| Formula | Symmetry | Case | Theory | Remark | Result |
|---|---|---|---|---|---|
| rock-salt PbSe | Fm-3m | Nb on Pb's site | G₀W₀@r²SCAN + r²SCAN+rVV10 relaxation energies | spin-orbit coupling matters here, and is left out; less sure for a partly filled d or f shell; a doubtful quasiparticle; not converged with the cell's size; not checked against measurements | E(3+/2+) - E$_{VBM}$ 0.71 eV |
| 4H-SiC | P63mc | Fe on Si's site, on the hexagonal site of Si, net spin 3 μB at charge +1 and 4 μB at charge 0 | DD-r²SCAN | the spin is unsure | E(+/0) - E$_{VBM}$ 0.60 eV; E$_{CBM}$ - E(+/0) 2.90 eV |
| monoclinic hafnium(IV) oxide | - | Cu–S complex (Cu$_{i}$–S$_{O}$), in its lowest form at each charge | r2SCAN | not checked against measurements | E(+/−) - E$_{VBM}$ 3.95 eV; pressure coefficient of the (+1/-1) transition level relative to the valence band maximum 47 meV/GPa; pressure coefficient of the (+1/-1) transition level relative to the conduction band, as depth below the CBM -41 meV/GPa |
| ordered AlSb$_{0.75}$As$_{0.25}$ | P$\bar{4}$3m, No. 215 | Fe-for-Al substitution, an ordered alloy | DD-RSH-CAM | spin-orbit coupling matters here, and is left out; less sure for a partly filled d or f shell; this method missed its lab check | E(0/−) - E$_{VBM}$ 0.22 eV; E$_{CBM}$ - E(0/−) 1.25 eV |
| α-gallium mononitride | - | Mn–Li complex (Mn$_{Ga}$–Li$_{Ga}$), in its lowest form at each charge | DD-r²SCAN | not checked against measurements | E(−/2−) - E$_{VBM}$ 2.03 eV; pressure coefficient of the (-1/-2) transition level relative to the valence band maximum 18 meV/GPa; pressure coefficient of the (-1/-2) transition level relative to the conduction band, as depth below the CBM 20 meV/GPa |
| α-quartz SiO2 | P3221 | F on O's site next to Hf on Si's site, net spin 0 μB at charge +1 and 1 μB at charge 0, in a metastable form at charge 0 | r2SCAN | it has rearranged away from the named sites; one charge is never the lowest (negative U); this method missed its lab check | E(+/0) - E$_{VBM}$ 5.40 eV; E$_{CBM}$ - E(+/0) 1.21 eV |
| ordered In$_{0.25}$Al$_{0.75}$As | P$\bar{4}$3m, No. 215 | Sn-for-In substitution, an ordered alloy | HSE06 | a charge may not be stable; this method missed its lab check | E(+/0) - E$_{VBM}$ 2.02 eV; E$_{CBM}$ - E(+/0) 0.13 eV; E(0/−) - E$_{VBM}$ 2.08 eV; E$_{CBM}$ - E(0/−) 0.07 eV |
| ordered Mg$_{0.5}$Zn$_{0.5}$O | Pmc2$_1$, No. 26 | Re-for-Zn substitution, an ordered alloy | r²SCAN with HSE06 band edges | spin-orbit coupling matters here, and is left out; less sure for a partly filled d or f shell; a charge may not be stable; the host's gap may be too narrow | E(2+/+) - E$_{VBM}$ 3.10 eV; E$_{CBM}$ - E(2+/+) 0.77 eV; E(+/0) - E$_{VBM}$ 3.14 eV; E$_{CBM}$ - E(+/0) 0.72 eV |
| ordered Hf$_{0.5}$Zr$_{0.5}$O$_2$ | Pc, No. 7 | Ti–N complex (Ti$_{Hf}$–N$_{O}$), an ordered alloy, in its lowest form at each charge | HSE06 | its two charges lie on unlike sites or axes; not checked against measurements | E(+/−) - E$_{VBM}$ 2.14 eV; pressure coefficient of the (+1/-1) transition level relative to the valence band maximum -1 meV/GPa; pressure coefficient of the (+1/-1) transition level relative to the conduction band, as depth below the CBM 11 meV/GPa |
| wurtzite AlN | P63mc | C on N's site next to a vacancy of Al, net spin 0 μB at charge 0 and 1 μB at charge -1, in a metastable form at charge 0 | DD-r²SCAN | one charge is never the lowest (negative U); the same atoms are lower as another defect; a lower electronic state was found | E(0/−) - E$_{VBM}$ 0.71 eV; E$_{CBM}$ - E(0/−) 5.94 eV |
| zinc-blende gallium monoarsenide | - | Na-for-Ga substitution, net spin 1 μB at charge -1 and 0 μB at charge -2 | HISS | this method missed its lab check | E(−/2−) - E$_{VBM}$ 0.64 eV; E$_{CBM}$ - E(−/2−) 1.08 eV |
| zinc-blende ZnTe | - | K-for-Zn substitution | DD-RSH-CAM | spin-orbit coupling matters here, and is left out; a charge may not be stable; this method missed its lab check | E(0/−) - E$_{VBM}$ 0.64 eV; E$_{CBM}$ - E(0/−) 2.16 eV |
| wurtzite ZnO | P63mc | P on O's site, net spin 1 μB at charge +6 and 0 μB at charge +5 | DD-r²SCAN | it has rearranged away from the named sites; the same atoms are lower as another defect; an unsure charge correction | E(6+/5+) - E$_{VBM}$ 0.64 eV; E$_{CBM}$ - E(6+/5+) 2.71 eV |
| InAl3P4 | P-43m | interstitial Li, an ordered alloy | r²SCAN with HSE06 band edges + a hydrogenic model with r²SCAN's band mass | a lower state may be missing; the host's gap may be too narrow | E(+/0) - E$_{VBM}$ 2.32 eV; E$_{CBM}$ - E(+/0) 0.08 eV |
| diamond-cubic Ge | Fd-3m | Al on Ge's site next to In on Ge's site, net spin 1 μB at charge -1 and 0 μB at charge -2 | r2SCAN | the pair isn't bound at some charges; this method missed its lab check | E(−/2−) - E$_{VBM}$ 0.30 eV; E$_{CBM}$ - E(−/2−) 0.15 eV |
| CdI2-type hafnium(IV) sulfide | - | Ti interstitial | r²SCAN+rVV10 with HSE06 band edges | a lower state may be missing; less sure for a partly filled d or f shell; a charge may not be stable | E(3+/2+) - E$_{VBM}$ 0.90 eV; E$_{CBM}$ - E(3+/2+) 0.95 eV |